Calculated properties

Q: What does DFT-r2SCAN give for MgZr5N6 [C2/m] (wavelength: 633, thickness: 10)?
A: The redness a* is -9, the yellowness b* is 52, the chroma C* is 53, the share of sunlight that a flat surface absorbs is 30 %, the transmittance of daylight through a film 10 nm thick is 70 % and the width of the hyperbolic range of photon energy is 0.00 eV.